First-principles data

| formula | case | theory | remark | result |
|---|---|---|---|---|
| wurtzite AlN | nearest-neighbor S_N–Zr_Al pair, charge -1, spin 1/2, about C1 symmetry, nucleus: Zr with 4 N at 2.13 to 2.50 Å and 1 S at 2.42 Å, part of the defect and with the most spin | HSE06 | the ground state is unsure | net unpaired spin inside the atomic Voronoi polyhedron 0.487 electrons; local s-channel spin population (PAW-sphere projection) 0.027 electrons; spin-up minus spin-down p occupation in the atom's PAW sphere -0.003 electrons; integrated d spin density inside the atomic PAW sphere 0.319 electrons; f-orbital spin population in the atom's PAW sphere 0.001 electrons |
| initially clean Si(111)-(2×2) adatom–rest-atom surface after adsorption of 3.9 Cl atoms per nm² | 1.53 nm² supercell | r2SCAN+rVV10 | - | pre-modification mean Bader charge of surface Si that becomes bonded to 1 added Cl 0.24 e; mean Bader charge of surface Si bonded to 1 added Cl, after modification 0.73 e; initial mean bond distance to back-bonded Si neighbours, intact bonds, for surface Si that takes up 1 added Cl 2.410 angstrom; mean Si–Si back-bond length after modification, intact back bonds of surface Si bonded to 1 added Cl 2.436 angstrom |
| diffusion of Cl along the Σ11 (113)[1-10] symmetric tilt GB in fcc Cu | - | r2SCAN | this method missed its lab check | Em of the Cl–vacancy complex on Cu sites, ∥ [1-10] 1.02 eV; Em of the Cl–vacancy complex on Cu sites, ∥ [33-2] 1.25 eV; Cl interstitial(cy) migration barrier along [1-10] 0.47 eV; Cl interstitial(cy) migration barrier along [33-2] 1.04 eV |
| amorphous Al2O3 bearing 7.2 OH groups per square nanometer | C atom (bonded to 2 H, C and P) of intact adsorbed BuPO3H2, adsorption density 0.45 nm⁻² | HSE06 ΔSCF on r2SCAN+rVV10 geometries | its lab check passed, but had no case like this; one small patch, and a learned potential made the glass; the surface is metastable, as it has a lower form | binding energy Eb of the carbon 1s level with respect to the vacuum level of the surface without adsorbates (calibrated to one measured line) 290.77 eV |